Calculated properties

Crystal	System	Method	Remark	Result
am-InGaZnO4	Zn atom (bonded to 4 O; 3.46 Å from the defect) at an O vacancy (charge +2; the missing O was bonded to 2 Ga and 1 Zn; nearest metals Ga at 2.3 Å, Zn at 2.4 Å, Ga at 2.4 Å, Ga at 3.1 Å and In at 3.5 Å)	DFT (r2SCAN)	such values missed their lab check; a learned potential made the glass	quadrupole coupling C_Q of ⁶⁷Zn 20.0 MHz; field-gradient asymmetry η 0.36
α-cristobalite SiO2(101) surface with 4.9 single silanol groups per nm²	C atom (in CH3Cl3Ta; bonded to 3 H and Ta) of the adsorbed product of the step O-TaCl4* + AlMe3 → O-TaMeCl3* + AlMe2Cl (earlier: TaCl5 binds at O-H and loses Cl as HCl), 0.61 nm⁻² coverage	PBEsol ΔSCF on r²SCAN+rVV10 geometries	its lab check passed, but had no case like this; the product may have lower forms	core-level C 1s binding energy (from the vacuum level of the adsorbate-free surface, calibrated to one measured line) 289.60 eV